orthorhombic WO3 (Pbcn): theory against experiment

Density: calculated: HSE06 hybrid DFT 6.973 g/cm³; HSEsol 7.17 g/cm³; r2SCAN+U 7.14 g/cm³; r2SCAN meta-GGA 7.13 g/cm³ | lab: 7.16 g/cm³ (rhombic)